Calculated properties

Li2NiP2O7 (space group P21) by r2SCAN+U → electric field gradient (EFG) Vzz at nickel nuclei 1.70 ×10²¹ V/m², η of the EFG at Ni 0.40, Ni NQCC (absolute value) 6.66 MHz, highest NQR transition frequency for Ni 3.42 MHz
La8Ge3AsTe4 (space group R-3m) by r2SCAN+rVV10 → electric field gradient (EFG) Vzz at germanium nuclei 1.25 ×10²¹ V/m², η of the EFG at Ge 0.26, Ge NQCC (absolute value) 5.94 MHz, highest NQR transition frequency for Ge 0.985 MHz, electric field gradient (EFG) Vzz at arsenic nuclei 1.44 ×10²¹ V/m², η of the EFG at As 0.00